Q: What does r²SCAN + Boltzmann transport give for fcc Cu(100) with surface roughness modeled by 0.75 monolayer of extra Cu atoms at randomly chosen lattice positions (averaged over 2 configurations, surface cell area 102 Å²) (remark: this method missed its lab check)?
A: The diffuseness 1 - p of electron scattering (share of drift momentum lost, 0 if specular) is 0.445 and the added resistivity times thickness per surface of a thick film is 5.08 μΩ cm nm.

Task: estimate the LC-ωPBE-D3(BJ)/SMD//B3LYP-D4 with no outer waters result for the aqueous equilibrium [Cu(H2O)4]⁺ + C10H12N2O8⁴⁻ ⇌ [Cu(C10H12N2O8)(H2O)]³⁻ + 3 H2O (ligand, in any protonation state: ethylenediaminetetraacetate) (remark: the same calculation in ωB97M-V/SMD missed its lab check; the method's mean absolute error on like measurements is 8.8 log units).
Answer: log10 of the binding constant at 25 °C 24.7

Q: What does HSE06 on r²SCAN geometries give for an O atom (bonded to 1 In and 3 Zn; to 2 In and 3 Zn without the defect; 3.92 Å from the defect) at interstitial H (charge +1; as a hydroxyl; nearest metals Zn at 2.4 Å, Zn at 2.5 Å, Zn at 2.6 Å, Zn at 2.6 Å and Zn at 2.7 Å) in a-InZnO (In:Zn = 1:5) (remark: such values missed their lab check; a learned potential made the glass; includes a lasting rearrangement of the glass)?
A: The quadrupole coupling C_Q of ¹⁷O is 2.27 MHz.

Q: What does r²SCAN+rVV10 + SOC give for Sb on Sn's site in free-standing monolayer 1T-SnSe2 (remark: such values missed their lab check)?
A: The transition level above valence band (+1/0) is 0.37 eV, the transition level below conduction band (+1/0) is 0.71 eV, the transition level relative to the vacuum level (+1/0) is -5.93 eV, the transition level above valence band (0/-1) is 0.94 eV, the transition level below conduction band (0/-1) is 0.13 eV and the transition level relative to the vacuum level (0/-1) is -5.35 eV.

Q: What does r²SCAN+rVV10//rev-vdW-DF2 give for solid Al2(C7H13N2)2(Me)4 (C7H13N2 has SMILES CC(C)[N-]C1=NCCC1) (molecular solid, P21/c, 2 f.u. per primitive cell) (remark: the same calculation in rev-vdW-DF2 missed its lab check on differences between like compounds; melting and decomposition are ignored)?
A: The log10 of the vapor pressure in Pa (25 °C) is -3.5, the log10 of the vapor pressure in Pa (50 °C) is -1.8, the log10 of the vapor pressure in Pa (100 °C) is 0.9, the log10 of the vapor pressure in Pa (150 °C) is 3.0 and the sublimation temperature at a vapor pressure of 1 Torr is 401 K.

Task: estimate the RPBE + dilute-defect thermodynamics result for an Al self-interstitial in Pt2Al3 (space group P-3m1) (most stable open-site configuration found, dumbbells excluded) (remark: not checked against measurements).
Answer: effective (Arrhenius) formation energy at 300 °C (stoichiometric crystal) 1.36 eV, effective (Arrhenius) formation energy at 300 °C (0.2 at.% excess Al) 0.71 eV and effective (Arrhenius) formation energy at 300 °C (0.2 at.% excess Pt) 2.27 eV

Q: What does a mean-field microkinetic model on r²SCAN+rVV10//rev-vdW-DF2 (worse than guessing on published processes) give for the thermal ALD cycle CoCl2 → purge → SiH2Cl2 → purge for CoSi on the Co/Si-terminated (100) surface of CoSi (doses: 10 Pa for 2 s then 100 Pa for 10 s, with 5 s purges) (remark: this model missed its lab check; growth from the precursor alone may be false; some by-products' volatility is assumed; the slab's lower magnetic state isn't used; self-limited growth, off the film's composition)?
A: The net Co growth per cycle (300 °C) is 6.2 atoms/nm² and the net Si growth per cycle (300 °C) is 12 atoms/nm².

Task: estimate the B2GP-PLYP-D3(BJ)//ωB97X-D3(BJ) result for the gas-phase dissociative ionization e⁻ + InMe2(OMe) → InMe(OMe)⁺ + CH3 + 2 e⁻ (remark: not checked against measurements).
Answer: thermochemical threshold energy at 0 K 9.09 eV

Q: What does ωB97X-D3(BJ) give for an intermediate in the gas-phase ligand-exchange reaction ZnCl2 + BH3 → ZnHCl + BH2Cl (in the singlet state, with the new bonds and those yet to be cleaved)?
A: The Zn-Cl distance (bond that the reaction breaks) is 2.24 Å, the Zn-Cl Mayer bond order (bond that the reaction breaks) is 0.69, the B-H distance (bond that the reaction breaks) is 1.29 Å, the B-H Mayer bond order (bond that the reaction breaks) is 0.60, the Zn-H distance (bond that the reaction forms) is 1.74 Å and the Zn-H Mayer bond order (bond that the reaction forms) is 0.38.

Q: What does r²SCAN give for the Si-H pair (Si_{Hf}–H_{i}) in monoclinic HfO2 (charge -1, C1 symmetry, local vibrational mode: the 2nd highest of 6, a bend or wag of H across its bond to Si)?
A: The share of the mode's kinetic energy (on the defect's H) is 0.53, the share of the mode's kinetic energy (on an O 1.63 Å from the defect's Si) is 0.21, the share of the mode's kinetic energy (on an O 1.64 Å from the defect's Si) is 0.12 and the share of the mode's kinetic energy (on the defect's Si) is 0.09.

Task: estimate the r²SCAN+rVV10 result for w-Ga0.75Sc0.25N:Al with Al at 33.3% of cation sites (σ = 0, single SQS configuration, Ga20Al16Sc12N48).
Answer: volume per cation site 23.31 Å³, c/a ratio 1.574 and mean internal parameter u 0.3866

Task: estimate the scalar-relativistic ωB97M-V result for an isolated pair of neutral Sr and Mo atoms (lowest electronic state found, spin-unrestricted) (remark: unlike r2SCAN's).
Answer: net number of unpaired spins (0.3 Å apart) 2, net number of unpaired spins (1 Å apart) 0.00, net number of unpaired spins (1.4 Å apart) 2, net number of unpaired spins (1.5 Å apart) 2, net number of unpaired spins (1.6 Å apart) 2 and net number of unpaired spins (1.8 Å apart) 2

Q: What does harmonic transition-state theory on r²SCAN+rVV10//rev-vdW-DF2 give for the reaction Rh(acac)3* → Rh(CH3C(O)CHC(CH2)O)(acac)2* + H* on Rh(111) precovered with 2.5 CH3 per nm² (1.57 nm² cell, acac: acetylacetonate) (remark: the same calculation in rev-vdW-DF2 missed its lab check on clean surfaces' barriers; the search may have missed a lower arrangement of the layer; any barrier to entering the layer is left out; the slab's lower magnetic state isn't used; may be too fast, as any rise to the separated fragments isn't counted)?
A: The log10 of the reaction probability per collision from the gas (300 °C, if the layer doesn't block it) is 0.0.

Q: What does RPBE//rev-vdW-DF2 give for SiCH3* on mixed Ru/Si-terminated RuSi(110) (CsCl structure) (remark: the same calculation in rev-vdW-DF2 missed its lab check)?
A: The formation energy (against CH4(g), SiH4(g) and H2(g)) is 0.09 eV.

Q: What does optB88-vdW//rev-vdW-DF2 give for SiBr2I2 adsorbed on C54-TiSi2(111) with Si termination (remark: the same calculation in rev-vdW-DF2 missed its lab check on binding energies)?
A: The harmonic free energy of adsorption at 10 Pa (200 °C) is 0.61 eV, the harmonic free energy of adsorption at 10 Pa (300 °C) is 0.88 eV and the harmonic free energy of adsorption at 10 Pa (400 °C) is 1.14 eV.

Q: What does ωB97M-V//ωB97X-D3(BJ) give for loss of neutral O2CH from BCl2(O2CH)⁻ to form BCl2⁻ in the gas phase (remark: not checked against measurements)?
A: The dissociation energy at 0 K is 5.08 eV.

Task: estimate the HSE result for interstitial H near the interface of Hf0.5Zr0.5O2/SiO2 on Si(001) (1.4 Å into the amorphous Hf0.5Zr0.5O2 from interface 3, the second interface of SiO2 with Hf0.5Zr0.5O2, bonded to 1 O at charge +1, bonded to 1 Hf + 1 Zr at charge -1, Fermi level at the VBM of Si, against H2 molecules) (remark: one site in one model; not converged with the cell's size; not checked against measurements).
Answer: formation energy (charge -1) 0.58 eV

Q: What does CCSD(T)//ωB97X-D3(BJ) give for the gas-phase DEA reaction MoH2F4 + e⁻ → MoH2F3 + F⁻ (remark: not checked against measurements)?
A: The thermochemical threshold energy at 0 K is 0.31 eV.

Task: estimate the r²SCAN-D4//ωB97X-D3(BJ) result for the gas-phase dissociative electron attachment e⁻ + WF5(NEtMe) → WF4(NEtMe) + F⁻ (remark: not checked against measurements).
Answer: thermochemical threshold energy at 0 K 1.56 eV

Q: What does r²SCAN+rVV10 give for SiH3(NMe2) adsorbed on bare amorphous InGaZnO4 (molecular adsorption, coverage 0.86 nm⁻²) (remark: one small patch, and a learned potential made the glass; at best metastable, as a reacted form is lower in r2SCAN+rVV10)?
A: The deformation energy of the surface is 0.85 eV, the deformation energy of the adsorbate is 1.93 eV, the interaction energy of the deformed adsorbate and surface is -5.01 eV and the nonlocal dispersion term of the adsorption energy is -0.45 eV.

Q: What does HSE give for a Te-vacancy complex (Te_{Si}–V_{Si}) in diamond cubic Si (charge +1, spin 1/2, about Cs symmetry, nucleus: Si with 4 Si at 2.34 to 2.38 Å, 5.94 Å from the atom with the most spin, mean of 2 alike)?
A: The net spin on the atom (in its Voronoi cell) is 0.021 electrons, the net s spin on the atom (in its PAW sphere) is 0.002 electrons and the net p spin on the atom (in its PAW sphere) is 0.009 electrons.

Task: estimate the transition-state theory on r²SCAN+rVV10 result for the reaction BuSH → SBu* + H* (by S-H scission, on the surface's metal atoms; BuSH = butanethiol) on (2×1) oxygen-covered Mo(110) surface (½ ML in threefold sites) (1.12 nm² slab cell, gas phase at 10 Pa) (remark: this method missed its lab check on sticking probabilities; assumes that the H is carried off; with estimated vibrations).
Answer: log10 of the net rate per site in s⁻¹, ignoring competing reactions (150 °C) 4.4, log10 of the net rate per site in s⁻¹, ignoring competing reactions (250 °C) 4.4, log10 of the net rate per site in s⁻¹, ignoring competing reactions (350 °C) 4.3 and log10 of the net rate per site in s⁻¹, ignoring competing reactions (450 °C) 4.3

Q: What does harmonic transition-state theory on rev-vdW-DF2 give for SiH2Br(ads) → SiHBr(ads) + H(ads) on Si-terminated tetragonal MoSi2(112) (remark: this method missed its lab check on barriers)?
A: The log10 of the forward rate constant in s⁻¹ (200 °C) is 6.2, the log10 of the forward rate constant in s⁻¹ (300 °C) is 7.3, the log10 of the forward rate constant in s⁻¹ (400 °C) is 8.1 and the log10 of the backward rate constant in s⁻¹ (300 °C, per site at unit coverages) is 4.6.

Q: What does a collision-limit estimate on r²SCAN-D4//PBE0-D3(BJ) give for the gas-phase reaction SnCl2(OiPr)2 → SnCl2(OiPr) + OiPr (remark: not checked against measurements)?
A: The log10 of an upper bound on the high-pressure rate constant in s⁻¹ (200 °C) is -10.5, the log10 of an upper bound on the high-pressure rate constant in s⁻¹ (300 °C) is -5.0 and the log10 of an upper bound on the high-pressure rate constant in s⁻¹ (400 °C) is -1.2.

Q: What does r²SCAN give for a Zn atom (neighbours O at 1.93, 1.94 and 1.97 Å; H at 1.70 and 1.83 Å; nearest metal Zn at 2.65 Å; 1.7 Å from the defect) at an O vacancy holding two H (charge +1; as two H on metals; the missing O was bonded to 1 In and 3 Zn; nearest metals Zn at 1.8 Å, Zn at 1.9 Å, Zn at 2.1 Å, In at 2.6 Å and Ga at 3.2 Å) in amorphous indium gallium zinc oxide with an atomic ratio of In:Ga:Zn = 1:1:4 (remark: a learned potential made the glass; this form is never the stable one in HSE06)?
A: The net s spin on the atom (in its PAW sphere) is -0.011 electrons, the net p spin on the atom (in its PAW sphere) is -0.009 electrons and the net d spin on the atom (in its PAW sphere) is 0.077 electrons.

Q: What does ωB97M-V//ωB97X-D3(BJ) give for the gas-phase dissociative electron attachment e⁻ + MoOCl3 → MoOCl2 + Cl⁻ (remark: not checked against measurements)?
A: The thermochemical threshold energy at 0 K is -0.37 eV.

Task: estimate the r²SCAN-D4//ωB97X-D3(BJ) result for the TiI3 + I channel of gas-phase TiI4 dissociation (remark: not checked against measurements).
Answer: bond dissociation energy at 0 K 2.69 eV

Q: What does PBEsol on rescaled r²SCAN geometries give for an O interstitial in Ti5Si3 (space group P6_3/mcm) (H2O and H2 partial pressures of 1 bar each, compound formation neglected) (remark: not checked against measurements; beyond the dilute limit, so only a formal value)?
A: The log10 of the solubility in O atoms per host atom (100 °C) is 41.1, the log10 of the solubility in O atoms per host atom (400 °C) is 21.6 and the log10 of the solubility in O atoms per host atom (800 °C) is 12.7.

Q: What does transition-state theory on HSE06-D3(BJ)//r²SCAN+rVV10 give for the reaction O-H* + Hf(MeCp)2Me(OMe) → O-Hf(MeCp)2Me* + MeOH (Hf(MeCp)2Me(OMe) = methoxo(methyl)bis(methylcyclopentadienyl)hafnium) on model native oxide of Mo: a-MoO3, 4.1 OH nm⁻² (1.46 nm² slab cell, gas phase at 10 Pa) (remark: r2SCAN+rVV10 missed its lab check on sticking probabilities; a lower, reacted state exists; an upper limit; from a constrained structure, not a true saddle; one patch of a glass that a learned potential made; with estimated vibrations)?
A: The log10 of the reaction probability per collision (250 °C) is -1.0.

Q: What does transition-state theory on r²SCAN+rVV10 give for MoO2Cl2 adsorbed on a full inhibitor layer of HCOOH (bound by HCOOH + OH* → CHO2* + H2O; 4.1 per nm²), less one molecule per cell, on a-SiO2 with an OH site density of 4.1 sites/nm² (1.45 nm² slab cell, gas phase at 10 Pa) (remark: not checked against measurements; one patch of a glass that a learned potential made; the slab has a lower form; with estimated vibrations)?
A: The log10 of the equilibrium fractional coverage by the intact molecule, ignoring reactions (400 °C) is -6.2.

Task: estimate the r²SCAN-D4//ωB97X-D3(BJ) result for the Zn(NiPr2) + H channel of gas-phase ZnH(NiPr2) dissociation (remark: not checked against measurements).
Answer: bond dissociation energy at 0 K 3.43 eV

Task: estimate the r²SCAN result for hafnium–silicon divacancy in Hf2Si (space group I4/mcm) (remark: not checked against measurements).
Answer: binding energy (positive if they attract) (Si vacancy and Hf vacancy) 0.57 eV